Calculated properties

| crystal | space group | system | theory | remark | result |
|---|---|---|---|---|---|
| AgAlZr | P-62m | - | WC | - | electronic DOS in a window of about ±0.2 eV centered on the Fermi energy 0.410 states/eV per atom |
| Cu5Si | P-62m | - | DFT (PBEsol) | - | electronic DOS in a window of about ±0.2 eV centered on the Fermi energy 0.313 states/eV per atom |
| DyLi2Pb | Fm-3m | on the lattice of DyPd2Pb | TM | - | electronic DOS in a window of about ±0.2 eV centered on the Fermi energy 1.846 states/eV per atom; average Fermi velocity 0.741 10⁵ m/s; spin polarisation of the electronic states near the Fermi level -84.25 %; largest local spin magnetic moment μ_spin 4.326 μB |
| AlFe3Nb2 | P4/mmm | - | PBEsol+SOC | - | electronic DOS in a window of about ±0.2 eV centered on the Fermi energy 0.710 states/eV per atom; largest local spin magnetic moment μ_spin 1.077 μB; largest magnitude of the atomic orbital moment μ_L 0.021 μB |
| SSe3SnZr | Cm | +1.6% biaxial strain in the (100) plane | DFT-LDA | - | electronic DOS in a window of about ±0.2 eV centered on the Fermi energy 0.258 states/eV per atom |
| Co4Ni4Pt | I4/mmm | +2.4% uniaxial strain along [100], other dimensions held | r2SCAN meta-GGA | - | electronic DOS in a window of about ±0.2 eV centered on the Fermi energy 0.873 states/eV per atom; spin polarisation of the electronic states near the Fermi level -67.31 %; largest local spin magnetic moment μ_spin 1.990 μB; strain energy E_s 6.889 meV atom⁻¹; uniaxial stress (tension positive) 8.010 GPa |
| Al4Ba | I4/mmm | +0.75% biaxial strain in the (001) plane | SCAN | - | electronic DOS in a window of about ±0.2 eV centered on the Fermi energy 0.265 states/eV per atom; strain energy E_s 0.706 meV atom⁻¹; mean biaxial stress (tension positive) 0.730 GPa |
| CaSi2 | P42/mnm | - | r2SCAN meta-GGA | - | electronic DOS in a window of about ±0.2 eV centered on the Fermi energy 0.256 states/eV per atom |
| Ni3In2Bi | P6/mmm | +2.25% biaxial strain in the (0001) plane | LDA (VWN) | - | electronic DOS in a window of about ±0.2 eV centered on the Fermi energy 0.754 states/eV per atom |
| Ca2Cd4GaZn3 | P-4m2 | - | r2SCAN meta-GGA | doubtful | electronic DOS in a window of about ±0.2 eV centered on the Fermi energy 0.405 states/eV per atom |
| Pb2HgSeTe2 | Imm2 | - | r2SCAN meta-GGA | - | electronic DOS in a window of about ±0.2 eV centered on the Fermi energy 0.285 states/eV per atom |
| Ba3Ga4Si2 | C2/m | - | v2-sregTM | - | electronic DOS in a window of about ±0.2 eV centered on the Fermi energy 0.465 states/eV per atom |
| W2Nb3C5 | R-3m | - | r2SCAN meta-GGA | - | electronic DOS in a window of about ±0.2 eV centered on the Fermi energy 0.393 states/eV per atom |
| Bi4Sb3Se | Pm | on the lattice of Bi4As3Se | DFT (PBEsol) | - | electronic DOS in a window of about ±0.2 eV centered on the Fermi energy 0.434 states/eV per atom |
| AgSmS2 | R-3m | - | PBEsol+U | - | electronic DOS in a window of about ±0.2 eV centered on the Fermi energy 1.155 states/eV per atom; average Fermi velocity 1.911 10⁵ m/s; spin polarisation of the electronic states near the Fermi level 53.63 %; largest local spin magnetic moment μ_spin 5.388 μB |
| CoIr2In3 | P-3m1 | on the lattice of CoNi2In3 | HSE06 hybrid DFT | - | electronic DOS in a window of about ±0.2 eV centered on the Fermi energy 0.278 states/eV per atom; spin polarisation of the electronic states near the Fermi level 32.33 %; largest local spin magnetic moment μ_spin 1.709 μB |